Simulation summary

iron antimonide (FeSb2) (space group Pnnm) by PBEsol => lowest optical phonon at the zone centre (negative if imaginary) 89.41 cm⁻¹
GeN2Zn (space group R3m) by PBEsol => lowest optical phonon at the zone centre (negative if imaginary) 120.4 cm⁻¹
SbB7N8 (space group Cmm2) by GFN1-xTB (tight binding) => lowest optical phonon at the zone centre (negative if imaginary) -551.4 cm⁻¹
SSe3Sn2 (space group C2/m) by SevenNet-0+D3(BJ) (machine-learned potential) => lowest optical phonon at the zone centre (negative if imaginary) 22.92 cm⁻¹